{"compound": "tetragonal NdRh4B4", "space_group": "No. 137", "method": "r2SCAN meta-GGA", "mean Bader charge (Nd) [e]": 1.70, "mean Bader charge (Rh) [e]": -0.30, "mean Bader charge (B) [e]": -0.13}
{"compound": "C7H7MnN7O", "space_group": "Cc", "method": "r2SCAN+rVV10", "mean Bader charge (Mn) [e]": 1.56, "mean Bader charge (C) [e]": 0.28, "mean Bader charge (O) [e]": -1.21, "mean Bader charge (N) [e]": -0.42, "mean Bader charge (H) [e]": 0.09}
{"compound": "monoclinic Hg2Sb3I", "space_group": "No. 15", "method": "r2SCAN+rVV10", "mean Bader charge (Hg) [e]": 0.03, "mean Bader charge (Sb) [e]": 0.15, "mean Bader charge (I) [e]": -0.52}
{"compound": "orthorhombic CsOsWO6", "space_group": "No. 74", "method": "r2SCAN meta-GGA", "mean Bader charge (Cs) [e]": 0.92, "mean Bader charge (Os) [e]": 2.46, "mean Bader charge (W) [e]": 3.17, "mean Bader charge (O) [e]": -1.09}
{"compound": "monoclinic Sr9Cu2Zn4O14", "space_group": "No. 12", "method": "r2SCAN meta-GGA", "mean Bader charge (Sr) [e]": 1.56, "mean Bader charge (Cu) [e]": 0.41, "mean Bader charge (Zn) [e]": 1.20, "mean Bader charge (O) [e]": -1.41}
{"compound": "tetragonal ZrInAl2", "space_group": "No. 123", "method": "r2SCAN meta-GGA", "mean Bader charge (Zr) [e]": 0.95, "mean Bader charge (In) [e]": -0.81, "mean Bader charge (Al) [e]": -0.07}
{"compound": "Rb2KInF6", "space_group": "I4/m", "method": "r2SCAN meta-GGA", "mean Bader charge (Rb) [e]": 0.91, "mean Bader charge (K) [e]": 0.89, "mean Bader charge (In) [e]": 2.17, "mean Bader charge (F) [e]": -0.81}
{"compound": "monoclinic Ag3ZnSn", "space_group": "No. 11", "method": "r2SCAN meta-GGA", "mean Bader charge (Ag) [e]": -0.16, "mean Bader charge (Zn) [e]": 0.21, "mean Bader charge (Sn) [e]": 0.26}